First-principles data

Task: estimate the DFT (r2SCAN) result for an O atom (bonded to 2 In, 1 Ga and 1 Zn; 2.94 Å from the defect) at an O vacancy (charge 0; the missing O was bonded to 2 In and 2 Zn; nearest metals In at 1.6 Å, In at 1.9 Å, Zn at 2.4 Å, Zn at 3.1 Å and Ga at 3.6 Å) in amorphous InGaZnO4 of low density (5.53 g/cm³) (remark: such values missed their lab check; a learned potential made the glass).
Answer: C_Q(¹⁷O) -3.37 MHz and asymmetry η<sub>Q</sub> of the quadrupole coupling tensor 0.20